gaseous LiCl⁺, doublet, cation of: lithium chloride | ωB97X-D3(BJ) | Hirshfeld charge on the Li atom 0.78 e | Hirshfeld charge on the Cl atom 0.22 e | Hirshfeld spin population on the Li atom 0.02 | Hirshfeld spin population on the Cl atom 0.98
gaseous LiH⁻, doublet, anion of: lithium hydride | ωB97X-D3(BJ) (remark: more diffuse functions might bind the anion more) | Hirshfeld charge on the Li atom -0.54 e | Hirshfeld charge on the H atom -0.46 e | Hirshfeld spin population on the Li atom 0.97 | Hirshfeld spin population on the H atom 0.02
gaseous Li(O2CH)⁺, doublet, rearranged, cation of: (formato)lithium | ωB97X-D3(BJ) | Hirshfeld charge on the Li atom 0.78 e | Hirshfeld spin population on the Li atom 0.00